DFT results

Calculations on In4BAs4Sb (R3m) with TM yield a density of states N(E) averaged over approximately E_F ± 0.2 eV of 0.074 states/eV per atom. Calculations on ordered MnGa0.5Al0.5 (P4/mmm) with HSE03 yield a density of states N(E) averaged over approximately E_F ± 0.2 eV of 0.377 states/eV per atom, a spin polarisation of the electronic states near the Fermi level of -47.29 % and a maximum local spin moment of 3.502 μB. With PBEsol+SOC, we obtain for TmCd3 (Pm-3m) a density of states N(E) averaged over approximately E_F ± 0.2 eV of 2.557 states/eV per atom, a maximum local spin moment of 1.100 μB and a maximum absolute site-resolved orbital moment m_orb of 2.096 μB. Calculations on Zr2NbB4 (Immm) with r²SCAN yield a density of states N(E) averaged over approximately E_F ± 0.2 eV of 0.364 states/eV per atom. With r²SCAN+rVV10, we obtain for Fe4PtNi (P6/mmm) a density of states N(E) averaged over approximately E_F ± 0.2 eV of 1.013 states/eV per atom, a spin polarisation of the electronic states near the Fermi level of -75.01 % and a maximum local spin moment of 2.857 μB. Calculations on VNbWRu3 (P4mm) (+1.6% biaxial strain in the (001) plane) with LDA yield a density of states N(E) averaged over approximately E_F ± 0.2 eV of 0.968 states/eV per atom. Calculations on Nb3Mo5 (P4/mmm) with LDA+SOC yield a density of states N(E) averaged over approximately E_F ± 0.2 eV of 0.481 states/eV per atom. With r²SCAN+rVV10, we obtain for Ba2CoO2Cl2 (I4/mmm) (with the lattice vectors of Sr2CoO2Cl2) a density of states N(E) averaged over approximately E_F ± 0.2 eV of 0.087 states/eV per atom, a spin polarisation of the electronic states near the Fermi level of -32.37 % and a maximum local spin moment of 2.459 μB. With LDA, we obtain for VMnIrAu (Pmmm) (remark: doubtful) a density of states N(E) averaged over approximately E_F ± 0.2 eV of 0.629 states/eV per atom, an avg. Fermi velocity v_F of 3.230 10⁵ m/s, a spin polarisation of the electronic states near the Fermi level of -35.35 %, a G_H of 139.1 GPa, a Young's modulus E in the Hill approximation of 349.8 GPa and a maximum local spin moment of 2.630 μB. With PBEsol, we obtain for LaCdGa2Al4 (P4/mmm) a density of states N(E) averaged over approximately E_F ± 0.2 eV of 0.354 states/eV per atom, a G_H of 36.89 GPa, a Young's modulus E in the Hill approximation of 94.53 GPa, an elastic stiffness constant C11 of 101.9 GPa, an elastic stiffness constant C12 of 50.82 GPa and an elastic stiffness constant C13 of 53.11 GPa. Calculations on Ta2Co (I4/mcm) (+0.8% strain applied along the [001] axis) with PBEsol (remark: doubtful: the average over energy may be far from the value at the Fermi level itself, and can even change the other way) yield a density of states N(E) averaged over approximately E_F ± 0.2 eV of 0.829 states/eV per atom. With LAK, we obtain for V6MoFe (Cmmm) a density of states N(E) averaged over approximately E_F ± 0.2 eV of 1.061 states/eV per atom. Calculations on Mo2GaC MAX phase with r²SCAN yield a density of states N(E) averaged over approximately E_F ± 0.2 eV of 0.537 states/eV per atom. With rev-vdW-DF2, we obtain for CdV2S6 (C2/m) (remark: doubtful) a density of states N(E) averaged over approximately E_F ± 0.2 eV of 0.432 states/eV per atom. Calculations on WPt7 (I4/mmm) with vdW-DF-C09 yield a density of states N(E) averaged over approximately E_F ± 0.2 eV of 1.028 states/eV per atom. With PBEsol, we obtain for ordered Ta0.3Nb0.7 (C2/m) (+1% (010) biaxial strain, out-of-plane dimension fixed) a density of states N(E) averaged over approximately E_F ± 0.2 eV of 1.436 states/eV per atom, a strain energy E_s of 4.397 meV per atom and a half-trace of the in-plane stress tensor (compression negative) of 3.873 GPa. Calculations on CrRh (Pmma) with vdW-DF3-opt2 yield a density of states N(E) averaged over approximately E_F ± 0.2 eV of 1.032 states/eV per atom and an avg. Fermi velocity v_F of 3.454 10⁵ m/s. Calculations on ordered Pt3In0.5Al0.5 (P4/mmm) with LDA yield a density of states N(E) averaged over approximately E_F ± 0.2 eV of 0.728 states/eV per atom. With HSE12s+SOC, we obtain for IrCuAl2 (Cmme) (under an applied pressure of 6 GPa) a density of states N(E) averaged over approximately E_F ± 0.2 eV of 0.050 states/eV per atom. With SCAN+rVV10, we obtain for SrRuSn3 (I4mm) a density of states N(E) averaged over approximately E_F ± 0.2 eV of 0.698 states/eV per atom. Calculations on Nb4Mo (R-3m) with HSE06 yield a density of states N(E) averaged over approximately E_F ± 0.2 eV of 0.783 states/eV per atom, an elastic stiffness constant C11 of 217.2 GPa, an elastic stiffness constant C12 of 210.1 GPa, an elastic stiffness constant C13 of 175.0 GPa, an elastic stiffness constant C33 of 244.1 GPa and an elastic stiffness constant C44 of 64.53 GPa. Calculations on CuPbS3 (P2_1/m) (with the lattice vectors of CuGeS3) with vdW-DF-C09 (remark: doubtful: a control may not isolate what it is meant to, or may not be quite as described) yield a density of states N(E) averaged over approximately E_F ± 0.2 eV of 0.333 states/eV per atom. Calculations on YFe2Ge2 (I4/mmm) with MGGAC yield a density of states N(E) averaged over approximately E_F ± 0.2 eV of 0.371 states/eV per atom, a spin polarisation of the electronic states near the Fermi level of -25.76 % and a maximum local spin moment of 2.857 μB. With optB88-vdW, we obtain for TiNi4Al5 (P4/mmm) (+2% (001) biaxial strain, out-of-plane dimension fixed) a density of states N(E) averaged over approximately E_F ± 0.2 eV of 0.506 states/eV per atom. With r²SCAN, we obtain for CaGaSn4 (Immm) a density of states N(E) averaged over approximately E_F ± 0.2 eV of 0.429 states/eV per atom. Calculations on TiTa5Al2 (P-4m2) (on the lattice of TiMo5Al2) with r²SCAN yield a density of states N(E) averaged over approximately E_F ± 0.2 eV of 1.141 states/eV per atom. Calculations on Nb2CrMn (Fm-3m) with SCAN yield a density of states N(E) averaged over approximately E_F ± 0.2 eV of 0.821 states/eV per atom and an avg. Fermi velocity v_F of 4.142 10⁵ m/s. Calculations on BaIrGa2 (Cmcm) with LAK (remark: doubtful) yield a density of states N(E) averaged over approximately E_F ± 0.2 eV of 0.452 states/eV per atom. With OFR2, we obtain for ordered Hf0.25Zr0.25Ti0.5N (R3m) a density of states N(E) averaged over approximately E_F ± 0.2 eV of 0.349 states/eV per atom. Calculations on Cu8Al (I4/mmm) with HISS yield a density of states N(E) averaged over approximately E_F ± 0.2 eV of 0.232 states/eV per atom. Calculations on L12 Cu3Ag (Pm-3m) with HSE06 yield a density of states N(E) averaged over approximately E_F ± 0.2 eV of 0.272 states/eV per atom. With r²SCAN, we obtain for PbGe3 (I-42d) a density of states N(E) averaged over approximately E_F ± 0.2 eV of 0.056 states/eV per atom.